First-principles data

β-molybdenum diboride (No. 166), +1.5% biaxial strain in the (0001) plane by DFT (PBEsol) => density of states within about 0.2 eV of the Fermi level 0.309 states/eV per atom, Drude plasma energy (mean over directions) 6.066 eV, Drude plasma energy (in the basal plane) 5.417 eV, Drude plasma energy (along c) 7.189 eV, resistivity times mean free path, ρλ (mean over directions) 9.135 10⁻¹⁶ Ω m², resistivity times mean free path, ρλ (in the basal plane) 10.71 10⁻¹⁶ Ω m²
ordered Hf$_{0.5}$Ti$_{0.5}$C (No. 123) by DFT (PBEsol) => density of states within about 0.2 eV of the Fermi level 0.151 states/eV per atom, mean Fermi velocity 5.176 10⁵ m/s, shear modulus (Hill average) 185.8 GPa, Young's modulus (Hill average) 447.3 GPa, elastic constant C11 494.5 GPa, elastic constant C12 151.6 GPa
Hf$_{2}$Ge (No. 140), +2.4% biaxial strain in the (001) plane by DFT (r2SCAN) (remark: doubtful: the k-mesh, or the interpolation on it, may be too coarse) => density of states within about 0.2 eV of the Fermi level 0.286 states/eV per atom
TiNbRu$_{2}$ (No. 123) by DFT (LDA) => density of states within about 0.2 eV of the Fermi level 0.786 states/eV per atom, mean Fermi velocity 3.392 10⁵ m/s
CuAl2-type Ta2Ni (I4/mcm) by DFT (PBEsol) => density of states within about 0.2 eV of the Fermi level 0.973 states/eV per atom, Drude plasma energy (mean over directions) 3.939 eV, Drude plasma energy (in the basal plane) 3.701 eV, Drude plasma energy (along c) 4.376 eV, resistivity times mean free path, ρλ (mean over directions) 10.13 10⁻¹⁶ Ω m², resistivity times mean free path, ρλ (in the basal plane) 11.31 10⁻¹⁶ Ω m²
InAl$_{2}$P$_{2}$Sb (No. 156), on the lattice of InAl2P2As by revTPSS => density of states within about 0.2 eV of the Fermi level 0.162 states/eV per atom
TiP-type zirconium monoarsenide, at 8 GPa by DFT (r2SCAN) => density of states within about 0.2 eV of the Fermi level 0.291 states/eV per atom
D022 vanadium trialuminide, at 12 GPa by DFT (LDA) (remark: doubtful) => density of states within about 0.2 eV of the Fermi level 0.177 states/eV per atom